compound  symmetry  case  method  remark  result
monoclinic hafnium dioxide  P2$_{1}$/c, #14  (Ti$_{\mathrm{Hf}}$–N$_{\mathrm{i}}$) defect complex, charge -1, on the O site with 3 Hf at 2.04 to 2.14 Å, atom: N with 1 O at 1.46 Å, 1 Ti at 1.98 Å and 2 Hf at 2.17 to 2.22 Å, part of the defect  HSE06 ΔSCF on r2SCAN geometries  such values missed their lab check  core-level N 1s binding-energy shift (relative to N on O's site at charge -1) 2.33 eV
clean Ir(111)  -  N atom (in C2H6N; bonded to 2 C, and to 2 Ir of the surface) of the adsorbed product of the step Ti(NMe2)3* → Ti(NMe2)2* + NMe2* (earlier: Ti(NMe2)4 dissociates at its bond to NMe2), coverage 0.98 per nm²  PBEsol ΔSCF on r2SCAN+rVV10 geometries  not checked against measurements; the product may have lower forms  core-level N 1s binding-energy shift (relative to N bonded to 2 C and Ti in gaseous Ti(NMe2)4, after adding the adsorbate-free surface's work function) 1.59 eV
wurtzite AlN  P63mc  Ca on Al's site next to Sc on Al's site, charge -1, atom: N with 2 Al at 1.82 Å, 1 Sc at 2.00 Å and 1 Ca at 2.20 Å, 2.0 Å from the defect  HSE06 ΔSCF on r2SCAN geometries  such values missed their lab check  core-level N 1s binding-energy shift (relative to the perfect crystal) -1.64 eV
clean (100) surface of silicon with p(2×2) ordering of buckled dimers  -  N atom (bonded to 2 C and Ta, and to Si of the surface; N-C 1.48 Å, N-Ta 2.47 Å, N-surface Si 1.89 Å) of intact adsorbed Ta(NMe2)5, coverage 0.85 per nm²  r2SCAN ΔSCF on r2SCAN+rVV10 geometries  not checked against measurements; partly dissociated, with a bond stretched by over 18%; at best metastable, as a reacted form is lower  core-level N 1s binding-energy shift (relative to N bonded to 2 C and Ta in gaseous Ta(NMe2)5, a mean over 5 such atoms) 1.83 eV; initial-state part of the N 1s shift (relative to N bonded to 2 C and Ta in gaseous Ta(NMe2)5, a mean over 5 such atoms) 3.42 eV; final-state (screening) part of the N 1s shift (relative to N bonded to 2 C and Ta in gaseous Ta(NMe2)5, a mean over 5 such atoms) -1.59 eV
clean Mo(110)  -  N atom (in C10H24N3W; bonded to 2 C and W) of reacted W(NtBu)2(NMe2)2 (split into C10H24N3W (on Mo) and C2H6N (on Mo)), coverage 0.65 per nm²  RPBE ΔSCF on r2SCAN+rVV10 geometries  not checked against measurements; other products may be lower  core-level N 1s binding-energy shift (relative to N bonded to 2 C and W in gaseous W(NtBu)2(NMe2)2, after adding the adsorbate-free surface's work function) -0.33 eV
hydroxylated monoclinic ZrO2(-111), with 4.5 bridging OH per nm²  -  N atom (in C4H13HfN2O; bonded to 2 C and Hf, and to Zr of the surface) of the adsorbed product of the step O-Hf(NMe2)3* + H2O → O-Hf(NMe2)2(OH)* + HNMe2 (earlier: Hf(NMe2)4 binds at O-H and loses NMe2 as HNMe2), coverage 0.75 per nm²  PBEsol ΔSCF on r2SCAN+rVV10 geometries  not checked against measurements; the product may have lower forms  core-level N 1s binding-energy shift (relative to N bonded to 2 C and Hf in gaseous Hf(NMe2)4) -0.30 eV
alpha-gallium(III) nitride  -  Ru$_{\mathrm{i}}$, charge 0, atom: N with 1 Ru at 1.82 Å and 2 Ga at 1.85 to 1.92 Å, 1.8 Å from the defect  r2SCAN ΔSCF  such values missed their lab check; the ground state's spin is unsure  core-level N 1s binding-energy shift (relative to the perfect crystal) -0.71 eV; initial-state part of the N 1s shift (relative to the perfect crystal) -0.17 eV; final-state (screening) part of the N 1s shift (relative to the perfect crystal) -0.54 eV
amorphous SiO$_{2}$ capacitor with TiN(001) electrodes and 1.7 excess O atoms per nm²  -  N atom (bonded to 6 Ti at 2.02 to 2.15 Å; 3.0 Å from the defect's centre; 4.2 Å into the electrode from the electrode's other outer plane) at O on N's site (4.2 Å into the electrode from the electrode's outer plane) in a stack  r2SCAN ΔSCF  atoms' shifts narrowly missed their lab check; one small model of the interface  core-level N 1s binding-energy shift (relative to the same atom without the defect) 0.10 eV
BN  F-43m  Be on B's site next to a vacancy of N, charge +2, atom: N with 3 B at 1.52 to 1.57 Å and 1 Be at 1.58 Å, 1.6 Å from the defect  r2SCAN ΔSCF  such values missed their lab check  core-level N 1s binding-energy shift (relative to the perfect crystal) 0.33 eV; initial-state part of the N 1s shift (relative to the perfect crystal) 0.26 eV; final-state (screening) part of the N 1s shift (relative to the perfect crystal) 0.07 eV
clean (100) surface of germanium with p(2×2) ordering of buckled dimers  -  N atom (bonded to 2 C and Hf, and to Ge of the surface; one of 2 alike) of intact adsorbed HfCp(NMe2)3, coverage 0.78 per nm²  r2SCAN ΔSCF on r2SCAN+rVV10 geometries  not checked against measurements; partly dissociated, with a bond stretched by over 18%  core-level N 1s binding-energy shift (relative to N bonded to 2 C and Hf in gaseous HfCp(NMe2)3, a mean over 3 such atoms) 0.95 eV; initial-state part of the N 1s shift (relative to N bonded to 2 C and Hf in gaseous HfCp(NMe2)3, a mean over 3 such atoms) 2.91 eV; final-state (screening) part of the N 1s shift (relative to N bonded to 2 C and Hf in gaseous HfCp(NMe2)3, a mean over 3 such atoms) -1.96 eV
Si3N4 on the polar faces of GaN  -  N atom (bonded to 4 Si at 1.78 to 1.96 Å; 2.1 Å from the defect's centre; 4.1 Å into the amorphous Si3N4 from the interface at the N face (000-1) of GaN) at an N vacancy (charge +3; 4.0 Å into the amorphous Si3N4 from the interface at the N face (000-1) of GaN) in a stack  HSE06 ΔSCF  atoms' shifts narrowly missed their lab check; one small model of the interface  core-level N 1s binding-energy shift (relative to the same atom without the defect) 2.80 eV
amorphous Al2O3 with 7.2 OH per nm²  -  N atom (in C12H31MoN4; bonded to 2 C and Mo; accepting an H bond from O) of reacted Mo(NtBu)2(NMe2)2 (turned into C12H31MoN4 (with H from the slab, on O)), coverage 0.45 per nm²  HSE06 ΔSCF on r2SCAN+rVV10 geometries  not checked against measurements; one small patch, and a learned potential made the glass; the surface is metastable, as it has a lower form; other products may be lower  core-level N 1s binding-energy shift (relative to N bonded to 2 C and Mo in gaseous Mo(NtBu)2(NMe2)2) 0.30 eV
nitrided SiO2 on Si(001)  -  N atom (bonded to 3 Si at 1.73 to 1.83 Å; 3.2 Å from the defect's centre; 0.3 Å into the amorphous SiO2 from the interface) at a Si dangling bond (backed by three Si) with N in place of the Si (charge 0; 1.8 Å into the Si from the interface) in a stack  PBEsol ΔSCF on HSE06 geometries  atoms' shifts narrowly missed their lab check; one small model of the interface  core-level N 1s binding-energy shift (relative to the same atom without the defect) 0.09 eV; initial-state part of the N 1s shift (relative to the same atom without the defect) 0.15 eV; final-state (screening) part of the N 1s shift (relative to the same atom without the defect) -0.06 eV
bare Cu(111)  -  N atom (in C6H18N3Sn; bonded to 2 C and Sn; one of 2 alike) of reacted Sn(NMe2)4 (split into C6H18N3Sn (on Cu) and C2H6N (on Cu)), coverage 0.67 per nm²  PBEsol ΔSCF on r2SCAN+rVV10 geometries  not checked against measurements; other products may be lower  core-level N 1s binding-energy shift (relative to N bonded to 2 C and Sn in gaseous Sn(NMe2)4, after adding the adsorbate-free surface's work function) -0.98 eV
SiO$_{2}$ on polar-face GaN  -  N atom (bonded to 4 Ga at 1.88 to 1.98 Å; 2.8 Å from the defect's centre; 1.4 Å into the GaN from the interface at the Ga face (0001) of GaN) at an O vacancy with added F (charge +1; 1.0 Å into the amorphous SiO2 from the interface at the Ga face (0001) of GaN) in a stack  r2SCAN ΔSCF on HSE06 geometries  atoms' shifts narrowly missed their lab check; one small model of the interface  core-level N 1s binding-energy shift (relative to the mean line inside the GaN without the defect) 0.73 eV
adsorbate-free cubic-phase TaN(100) with structural distortion  -  N atom (bonded to 2 C and Hf, and to Ta of the surface; N-C 1.47 Å, N-Hf 2.29 Å, N-surface Ta 2.30 Å; one of 2 alike) of intact adsorbed Hf(NMe2)4, coverage 0.65 per nm²  PBEsol ΔSCF on r2SCAN+rVV10 geometries  not checked against measurements; the thin slab distorts; the surface is metastable, as it has a lower form; the slab is probably too thin, so it may be 0.4 eV off; the hole is probably overscreened in this small cell  core-level N 1s binding-energy shift (relative to N bonded to 2 C and Hf in gaseous Hf(NMe2)4, after adding the adsorbate-free surface's work function) -0.37 eV